{"formula": "Al2O3 on arsenic-terminated (001) In0.5Ga0.5As", "case": "O atom (bonded to 3 Al at 1.77 to 1.87 Å; 2.7 Å from the defect's centre; 2.2 Å into the amorphous Al2O3 from the interface) at an O vacancy with added F (charge +1; 0.9 Å into the amorphous Al2O3 from the interface) in a stack", "xc": "r²SCAN ΔSCF on HSE06 geometries", "remark": "atoms' shifts narrowly missed their lab check; one small model of the interface; the alloy is an ordered stand-in", "O 1s core-level shift relative to the same atom in the defect-free structure [eV]": 0.96}
{"formula": "titanium diffusion along the Σ5 (310)[001] symmetric tilt grain boundary in fcc rhodium", "xc": "PBEsol", "remark": "the same calculation in r2SCAN missed its lab check", "segregation energy, E_seg, with respect to the most stable bulk site in Rh (negative for attraction) [eV]": -0.17}
{"formula": "V_O–S complex near the m-HfO2(001)/a-SiO2 interface", "case": "0.2 Å into the monoclinic HfO2 from interface 1", "xc": "HISS", "remark": "one site in one model; not checked against measurements", "energy gain on capture of a free S atom (positive if bound) without change of the charge state 0 [eV]": 5.06, "binding energy (positive if bound) relative to a free S atom (Fermi level at the CBM of monoclinic HfO2) [eV]": 4.34}
{"formula": "wurtzite BeO", "sg": "P63mc, no. 186", "case": "copper interstitial defect, in the lowest form on its migration path", "xc": "HSE06", "remark": "a rival form or path lies close; the supercell may bias an open shell's anisotropy; not checked against measurements", "lowest principal value of the force dipole tensor at defect charge q = 0 (positive when it dilates the crystal) [eV]": 21.2, "middle principal value of the elastic dipole tensor Pij at q = 0 (positive = expands the crystal) [eV]": 22.7, "largest eigenvalue of the defect force-dipole tensor at charge 0 (positive when the defect expands the lattice) [eV]": 35.3}
{"formula": "monoclinic ZrO2", "sg": "P21/c", "case": "Ca on Zr's site next to a vacancy of O, in its lowest form at each charge", "xc": "HSE06", "remark": "not checked against measurements", "Ω_rel for q = -2 with EF at the valence-band maximum [Å³]": 5.9, "relaxation volume in charge state -2 with the Fermi level at the conduction band minimum [Å³]": 7.0, "strain derivative of the defect formation energy, dE_f/dε, for biaxial tension in the (001) plane, q = -2, EF at the VBM [meV/%]": -160, "formation energy strain slope, uniaxial tension ∥ [100], q = -2, EF − E_VBM = 0 [meV/%]": -98}
{"formula": "the aqueous cleavage of the Si-Si bond of SiH(OH)-Si on an edge of a ten-atom cage cut from silicon and capped with H, as on a (100) face (a cluster model of silicon) by water (helped by NH3)", "case": "3 further explicit waters, etchant at 1 mol/L, direct path with no adduct", "xc": "r²SCAN-D4/SMD//B3LYP-D4", "remark": "this method missed its lab check", "ΔG‡ at 25 °C (maximum rise in G from the reactants or any prior minimum) [kJ mol⁻¹]": 36.1, "log10 k (Eyring, per bond, k in s⁻¹, 25 °C, 1 M etchant)": 6.5}
{"formula": "wurtzite AlN", "sg": "P63mc", "case": "Ca on Al's site next to Si on Al's site, charge 0", "xc": "r2SCAN", "remark": "such values missed their lab check", "initial-state N 1s core-level shift ΔEB with respect to the perfect crystal for the atom at 3.4 Å from the defect centre [eV]": 0.29, "initial-state N 1s core-level shift ΔEB with respect to the perfect crystal for the atom at 3.6 Å from the defect centre [eV]": -1.10}
{"formula": "amorphous In-Zn oxide (In:Zn = 2:1)", "case": "In atom (bonded to 5 O at 2.05 to 2.28 Å), defect-free, quenched sample 3", "xc": "r2SCAN", "remark": "such values missed their lab check, which had only other elements; a learned potential made the glass", "¹¹⁵In C_Q [MHz]": -185, "electric field gradient asymmetry parameter": 0.19}
{"formula": "Mo(cyclo[CCHCHCHCHCH])(C6H6)* → Mo(C6H6)* + cyclo[CCHCHCHCHCH]* on Si-terminated Mo5Si3(110)", "xc": "harmonic transition-state theory on optB88-vdW//rev-vdW-DF2", "remark": "the same calculation in rev-vdW-DF2 missed its lab check on barriers", "log10 of the rate constant of the forward reaction in s⁻¹ at 200 °C": 4.9, "log10 of the rate constant of the forward reaction in s⁻¹ at 300 °C": 6.3, "log10 of the rate constant of the forward reaction in s⁻¹ at 400 °C": 7.2, "log10 kb (s⁻¹ per site, unit coverages) at 300 °C": 0.9}
{"formula": "rutile TiO2", "case": "copper-for-titanium substitution, net spin 4 μB at charge +1 and 3 μB at charge 0", "xc": "HSE06", "remark": "the same atoms are lower as another defect; depends on the cell's size; the host itself traps this carrier about as well", "(1+/0) defect level above the top of the valence band [eV]": 0.40, "(1+/0) defect level below the bottom of the conduction band [eV]": 3.02}
{"formula": "surface reaction CH3C(CH2)NH2* → CH3C(CH)NH2* + H* over θ-CuAl2(101) (Al/Cu termination)", "xc": "rev-vdW-DF2", "remark": "this method missed its lab check", "transition-state energy relative to the adsorbed reactant [eV]": 1.15, "apparent activation energy relative to the gas-phase reactant [eV]": 0.18}
{"formula": "bare MgO(100) surface", "case": "ordered monolayer of the alcohol C4H10O (R-OH → RO* + H*, R = butyl, H* on a surface anion), 3.25 molecules per nm², 2 per cell", "xc": "r²SCAN+rVV10 on rev-vdW-DF2 geometries", "remark": "this kind of calculation missed its lab check; such changes were mostly too negative; protons moved, so the layer isn't quite the equation's product", "Φ_coated − Φ_uncoated (step in E_vac at zero band bending) [eV]": 0.00}
{"formula": "formation of Al(CH3)2* and H* from AlH(CH3)2* on the Al/Sc-terminated Al3Sc(111) slab with Br preadsorbed at an areal density of 8.6 nm⁻²", "case": "1.16 nm² cell", "xc": "harmonic transition-state theory on RPBE//rev-vdW-DF2", "remark": "the layer rearranges into a higher form than its reference, and a lower one may exist; an adsorbed state may be short-lived; the saddle has no imaginary mode on a rigid slab", "log10 kb (s⁻¹ per site, unit coverages) at 300 °C": 3.2}
{"formula": "aqueous equilibrium [Sc(SO4)(H2O)5]⁺ + H2O ⇌ [Sc(SO4)(OH)(H2O)5] + H⁺", "case": "ligand, in any protonation state: sulfate", "xc": "ωB97M-V/C-PCM//B3LYP-D4 with no outer waters and a literature proton hydration energy", "remark": "the same calculation in ωB97M-V/SMD missed its lab check", "pKa value at 25 °C": 1.6}
{"formula": "InAl3As4", "sg": "P-43m", "case": "Pt on Al's site, an ordered alloy", "xc": "HSE06", "minimum Pt–As interatomic distance in charge state +1 [angstrom]": 2.43, "magnitude of the Pt displacement from its lattice site for defect charge +1 [angstrom]": 0.07, "minimum Pt–As interatomic distance in charge state 0 [angstrom]": 2.43, "magnitude of the Pt displacement from its lattice site for defect charge 0 [angstrom]": 0.12, "minimum Pt–As interatomic distance in charge state -1 [angstrom]": 2.44, "magnitude of the Pt displacement from its lattice site for defect charge -1 [angstrom]": 0.00}
{"formula": "SiO2/GaN(1-100) interface with a nearby oxygen vacancy", "case": "3.9 Å into the amorphous SiO2 from interface 1, at a site bonded to 2 Si", "xc": "HSE06", "remark": "one site in one model; a metastable level; this method missed its lab check; includes rebonding", "configuration-coordinate difference ΔQ between the +2 and +1 charge states [amu^½ Å]": 9.6}
{"formula": "pristine W(110)", "case": "one impact of a neutral 75 eV Ar atom, incident along the normal, aimed at a point 0.1 Å from the middle of the widest gap between the top atoms, on a line that passes 1.57 Å from W at the top and 1.73 Å from W at the top, slab at 0 K", "xc": "PBEsol on r²SCAN geometries", "remark": "not checked against measurements; an atom ended towards the impact's periodic image; a longer run might end differently; one trajectory, not a mean", "total-energy difference, final state (relaxed slab, departed species at rest) minus initial state (undisturbed slab, free projectile) [eV]": 3.46}
{"formula": "HfO2(-111) (monoclinic, clean surface)", "case": "one impact of a neutral 25 eV Xe atom, incident along the normal, on a line that passes 0.80 Å from O 1.2 Å below the top and 1.59 Å from Hf 1.2 Å below the top, slab at 0 K, depths below the host's highest atom, negative above it", "xc": "r²SCAN molecular dynamics", "remark": "one trajectory, not a mean", "total kinetic energy of the slab atoms after 60.2 fs [eV]": 4.84, "total kinetic energy of the slab atoms after 80.1 fs [eV]": 8.39, "total kinetic energy of the slab atoms after 163.8 fs [eV]": 5.62, "total kinetic energy of the slab atoms after 220.8 fs [eV]": 5.88, "total kinetic energy of the slab atoms after 247.8 fs [eV]": 5.55, "total kinetic energy of the slab atoms after 301.6 fs [eV]": 8.19}
{"formula": "V_Si near the interface of HfO2/SiO2 on Si(110)", "case": "0.8 Å into the Si from interface 1, the upper (110) face of Si against SiO2, at a site bonded to 1 O + 3 Si", "xc": "HSE06", "remark": "one site in one model; one charge is only metastable; includes a wider rearrangement of the stack; this method missed its lab check", "Et − Ev (+2/0), Si [eV]": -0.20, "distance of the (+2/0) trap level below EC of Si [eV]": 1.32, "trap energy ET − EV for the +2/0 transition, with respect to the a-SiO2 valence band [eV]": 3.34, "depth of the (+2/0) defect level below the conduction band edge of amorphous SiO2 [eV]": 4.13, "trap energy ET − EV for the +2/0 transition, with respect to the a-HfO2 valence band [eV]": 2.66, "depth of the (+2/0) defect level below the conduction band edge of amorphous HfO2 [eV]": 2.90}
{"formula": "gas-phase ligand exchange Ir(acac)(cod) + AlI3 → Ir(cod)I + Al(acac)I2", "case": "acac: acetylacetonate, cod: 1,5-cyclooctadiene", "xc": "ωB97M-V//ωB97X-D3(BJ)", "remark": "not checked against measurements", "298 K enthalpy of the transition structure for elementary step 1 of 2 on the singlet PES relative to infinitely separated reactants [kJ mol⁻¹]": -76.5}
{"formula": "cubic Mo3Al", "sg": "Pm-3n, no. 223", "case": "vacancy-mediated migration of antimony, starting from Sb on Mo's site and a vacancy of Mo, whose lowest pair has Sb moved to Al's site", "xc": "r2SCAN", "remark": "not checked against measurements; the host rearranges differently round the pair and the lone vacancy", "solute–vacancy binding energy (positive = attractive) [eV]": 1.78}
{"formula": "rutile SnO2", "sg": "P42/mnm", "case": "In on Sn's site next to N on O's site, in its lowest form at each charge", "xc": "r2SCAN", "remark": "the pair may not be bound; the supercell may bias an open shell's anisotropy; not checked against measurements", "lowest diagonal component of the elastic dipole tensor in its principal axes, for charge state -1 and a Fermi level at the valence band edge (positive if it swells the crystal) [eV]": 6.8, "middle eigenvalue of the elastic dipole tensor, charge state -1, EF at the valence band maximum (positive for lattice expansion) [eV]": 10.9, "largest elastic dipole eigenvalue at charge -1, Fermi energy at the valence-band maximum (positive if the lattice expands) [eV]": 12.6}
{"formula": "monoclinic ordered Ga0.125Al0.875N", "sg": "Cm, no. 8", "case": "iridium-for-gallium substitution, an ordered alloy", "xc": "r2SCAN", "minimum Ir–N interatomic distance in charge state +2 [angstrom]": 1.94, "magnitude of the Ir displacement from its lattice site for defect charge +2 [angstrom]": 0.16, "minimum Ir–N interatomic distance in charge state +1 [angstrom]": 2.00, "magnitude of the Ir displacement from its lattice site for defect charge +1 [angstrom]": 0.19, "minimum Ir–N interatomic distance in charge state 0 [angstrom]": 2.07, "magnitude of the Ir displacement from its lattice site for defect charge 0 [angstrom]": 0.12}
{"formula": "zinc-blende ZnS", "sg": "F-43m", "case": "K on Zn's site, with the pure elements as reservoirs", "xc": "HSE06", "remark": "not checked against measurements", "energy of defect formation with the Fermi level at the gap centre [eV]": 1.93, "preferred defect charge q with the electron chemical potential at mid-gap [e]": -1, "defect formation energy at the valence band maximum (q = +1) [eV]": 2.29, "defect formation energy at the valence band maximum (q = -1) [eV]": 3.61}